{"formula": "HfO2 (hafnium oxide)", "sg": "#29", "case": "oxygen-site fluorine next to an oxygen vacancy defect, charge 0, spin 1/2, on the O site with 3 Hf at a mean 2.10 Å and the O site with 4 Hf at a mean 2.18 Å, about C1 symmetry, nucleus: Hf with 6 O at 2.06 to 2.22 Å, 3.25 Å from the atom with the most spin", "xc": "r2SCAN on HSE06 geometries", "remark": "the electron may be partly the host's own", "N↑ − N↓ in the atom's Voronoi cell [electrons]": 0.109}
{"formula": "4H-SiC", "case": "silicon-site aluminum next to carbon-site oxygen, 4H polytype, charge 0, spin 1/2, on the hexagonal site of C and the quasi-cubic site of Si, about C1 symmetry, nucleus: Si with 4 C at 1.87 to 1.89 Å, 2.9 Å from the atom with the most spin, the 2nd highest in isotropic coupling's size of 3 such", "xc": "DD-PBE0 on HSE06 geometries", "N↑ − N↓ in the atom's Voronoi cell [electrons]": 0.029}
{"formula": "A-La2O3", "case": "oxygen-site fluorine next to lanthanum-site zirconium, charge -1, spin 1/2, on the O site with 6 La at a mean 2.73 Å, about C1 symmetry, nucleus: La with 7 O at 2.31 to 2.74 Å, 3.85 Å from the atom with the most spin", "xc": "hybrid DFT (HSE06)", "remark": "the cell is far too small for this state", "N↑ − N↓ in the atom's Voronoi cell [electrons]": 0.004, "atomic d spin population ρ_d (PAW sphere) [electrons]": 0.002, "f component of the site's PAW-sphere spin magnetisation [electrons]": 0.002}
{"formula": "α-Al2O3", "sg": "#167", "case": "aluminum-site lanthanum next to aluminum-site yttrium, charge +2, spin 1, about C1 symmetry, nucleus: La with 10 O at 2.14 to 2.97 Å, part of the defect, 4.21 Å from the atom with the most spin", "xc": "hybrid DFT (HSE06)", "N↑ − N↓ in the atom's Voronoi cell [electrons]": 0.047, "site-projected net spin of s character (PAW sphere) [electrons]": 0.005, "p-projected spin magnetization within the atom's PAW sphere [electrons]": 0.028, "atomic d spin population ρ_d (PAW sphere) [electrons]": 0.014, "f component of the site's PAW-sphere spin magnetisation [electrons]": 0.005}
{"formula": "diamond cubic Si", "sg": "Fd-3m", "case": "Pt on Si's site next to interstitial Li, charge -1, spin 1, about Cs symmetry, nucleus: Si with 4 Si at 2.36 Å, 5.96 Å from the atom with the most spin, mean of 4 alike", "xc": "r2SCAN on HSE06 geometries", "remark": "the ground state is unsure; sensitive to the k-mesh", "N↑ − N↓ in the atom's Voronoi cell [electrons]": 0.032}
{"formula": "wurtzite AlN", "case": "aluminum-site technetium, charge -2, spin 2, about Cs symmetry, nucleus: Al with 4 N at 1.87 to 1.90 Å, 5.09 Å from the atom with the most spin, mean of 2 alike", "xc": "hybrid DFT (HSE06)", "N↑ − N↓ in the atom's Voronoi cell [electrons]": 0.005, "site-projected net spin of s character (PAW sphere) [electrons]": 0.002, "p-projected spin magnetization within the atom's PAW sphere [electrons]": 0.002, "atomic d spin population ρ_d (PAW sphere) [electrons]": 0.001}
{"formula": "beta-Si3N4", "sg": "P63/m", "case": "Si on N's site next to Ti on Si's site, charge 0, spin 1/2, on the N site with 3 Si at a mean 1.73 Å, about Cs symmetry, nucleus: Si with 3 N at 1.73 to 1.82 Å and 1 Ti at 2.32 Å, 2.32 Å from the atom with the most spin", "xc": "r2SCAN on HSE06 geometries", "N↑ − N↓ in the atom's Voronoi cell [electrons]": 0.032}
{"formula": "tetragonal GeO2", "case": "germanium-site silicon next to a germanium vacancy defect, charge -2, spin 1, about C1 symmetry, nucleus: O with 1 Si at 1.80 Å and 1 Ge at 1.93 Å, 4.16 Å from the atom with the most spin", "xc": "r2SCAN on HSE06 geometries", "N↑ − N↓ in the atom's Voronoi cell [electrons]": 0.786}
{"formula": "zircon-type HfSiO4", "case": "silicon-site boron next to a silicon antisite on the hafnium site, charge 0, spin 1/2, about C1 symmetry, nucleus: Si with 5 O at 1.68 to 1.86 Å, part of the defect, 1.68 Å from the atom with the most spin", "xc": "r2SCAN on HSE06 geometries", "remark": "a lower, rearranged state exists", "N↑ − N↓ in the atom's Voronoi cell [electrons]": -0.007}
{"formula": "diamond (C)", "case": "substitutional silver, charge +2, spin 1/2, about C3v symmetry, nucleus: C with 3 C at 1.49 Å and 1 Ag at 1.89 Å, with the most spin", "xc": "r2SCAN on HSE06 geometries", "N↑ − N↓ in the atom's Voronoi cell [electrons]": 0.468}
{"formula": "zincblende InP", "case": "indium-site cadmium next to indium-site cadmium, charge -1, spin 1/2, about C2v symmetry, nucleus: P with 4 In at 2.56 to 2.57 Å, 8.34 Å from the atom with the most spin, mean of 2 alike", "xc": "DD-PBE0 on HSE06 geometries", "remark": "probably depends on the cell's size", "N↑ − N↓ in the atom's Voronoi cell [electrons]": 0.026}
{"formula": "ordered Hf0.5Zr0.5O2", "sg": "#7", "case": "oxygen-site fluorine next to hafnium-site titanium, polar orthorhombic phase, Hf and Zr in alternate (001) planes, charge +2, spin 1/2, on the O site with 1 Hf and 2 Zr at a mean 2.11 Å, about C1 symmetry, nucleus: Hf with 7 O at 2.11 to 2.22 Å, 2.16 Å from the atom with the most spin", "xc": "DD-PBE0 on HSE06 geometries", "N↑ − N↓ in the atom's Voronoi cell [electrons]": -0.006}
{"formula": "m-ZrO2", "case": "oxygen-site chlorine next to an oxygen self-interstitial, charge -2, spin 1/2, on the O site with 3 Zr at a mean 2.09 Å, about C1 symmetry, nucleus: Zr with 7 O at 2.05 to 2.21 Å, 3.38 Å from the atom with the most spin", "xc": "DD-PBE0 on HSE06 geometries", "N↑ − N↓ in the atom's Voronoi cell [electrons]": 0.021}
{"formula": "low quartz (SiO2)", "case": "silicon-site zirconium next to silicon-site zirconium, charge -1, spin 1/2, about C1 symmetry, nucleus: Zr with 4 O at 1.97 to 1.99 Å, part of the defect and with the most spin", "xc": "DD-PBE0 on HSE06 geometries", "remark": "a lower, rearranged state exists", "N↑ − N↓ in the atom's Voronoi cell [electrons]": 0.433}
{"formula": "cubic GaP", "case": "gallium-site palladium, charge 0, spin 3/2, about Td symmetry, nucleus: P with 1 Pd at 2.36 Å and 3 Ga at 2.36 Å, 2.36 Å from the atom with the most spin, mean of 4 alike", "xc": "hybrid DFT (HSE06)", "remark": "the ground state is unsure", "N↑ − N↓ in the atom's Voronoi cell [electrons]": 0.319, "site-projected net spin of s character (PAW sphere) [electrons]": 0.015, "p-projected spin magnetization within the atom's PAW sphere [electrons]": 0.166, "atomic d spin population ρ_d (PAW sphere) [electrons]": 0.005}
{"formula": "diamond-cubic Ge", "case": "hydrogen interstitial, at the measured lattice, charge 0, spin 1/2, about D3d symmetry, nucleus: Ge with 4 Ge at 2.45 Å, 9.24 Å from the atom with the most spin, mean of 6 alike", "xc": "hybrid DFT (HSE06)", "remark": "this charge is never the stable one; probably depends on the cell's size", "N↑ − N↓ in the atom's Voronoi cell [electrons]": 0.001, "site-projected net spin of s character (PAW sphere) [electrons]": 0.001}
{"formula": "rutile SnO2", "case": "tin-site aluminum next to oxygen-site fluorine, charge +1, spin 1/2, about Cs symmetry, nucleus: Sn with 6 O at 2.03 to 2.24 Å, 2.24 Å from the atom with the most spin", "xc": "r2SCAN on HSE06 geometries", "N↑ − N↓ in the atom's Voronoi cell [electrons]": -0.007}